Calculated properties

Within SCAN, LaLuCu2O6 [R32] (remark: doubtful: it includes the strain energy of another functional's geometry) is found to have a formation energy of -2.25 eV atom⁻¹.
Within PBEsol, ZrHf5Se3 [R3] is found to have a formation energy of -0.81 eV atom⁻¹.
TaHfSi2C4 [P3m1] was studied in RPA@r²SCAN, where its formation energy equals -0.08 eV atom⁻¹.
In4Ga3AlAs8 [P-4m2] was studied in r2SCAN, where its formation energy equals -0.42 eV atom⁻¹.
MgAuCl3 [R-3] was studied in PBEsol, where its formation energy equals -1.12 eV atom⁻¹.
Within rVV10, Li4H16As3PC4O12 [P1] (remark: doubtful: the cell isn't fully relaxed) is found to have a formation energy of -1.06 eV atom⁻¹.
hafnium triselenide [Cmcm] was studied in r²SCAN+rVV10 (remark: doubtful: it includes the strain energy of another functional's geometry), where its formation energy equals -1.17 eV atom⁻¹.
Within MACE-MPA-0 (machine-learned potential), Pd2Au3In3 [P-62m] is found to have a formation energy of -0.31 eV atom⁻¹.
AlTa2V3 [P4/mmm] was studied in PBEsol, where its formation energy equals -0.07 eV atom⁻¹.
Within rSCAN, Ba2AlSnP [P21/m] (remark: doubtful: it includes the strain energy of another functional's geometry) is found to have a formation energy of -0.90 eV atom⁻¹.
Nb2Pd3Ag [P4mm] was studied in LAK (remark: doubtful: it includes the strain energy of another functional's geometry), where its formation energy equals -0.05 eV atom⁻¹.
GaPdBa [P2_1/c] was studied in PBEsol, where its formation energy equals -0.63 eV atom⁻¹.